At the r2SCAN meta-GGA level, In6GaP7 (space group R3m) shows a harmonic average of the effective mass of holes over crystal directions of 0.182 m0. According to HSE06 hybrid DFT, Al5NP3As (space group Imm2) (remark: doubtful) has a harmonic average of the effective mass of holes over crystal directions of 0.367 m0. According to r2SCAN+D4, Cs2K3NaH4Br2 (space group Amm2) (remark: doubtful) has a harmonic average of the effective mass of holes over crystal directions of 2.435 m0. At the DFT (PBEsol) level, Na2HgSnSSe3 (space group Cm) (remark: doubtful) shows a harmonic average of the effective mass of holes over crystal directions of 1.212 m0.